Calculated properties

HSE06 run on 4H-SiC, titanium substituting for silicon next to a vacancy on the carbon sublattice, polytype: 4H, defect charge: +1, total spin: 1/2, C site: hexagonal, Si site: quasi-cubic, approx. defect point group: Cs finished: net spin on all the C atoms = 0.18 electrons, net spin on all the Si atoms = 0.37 electrons, net spin on all the Ti atoms = 0.45 electrons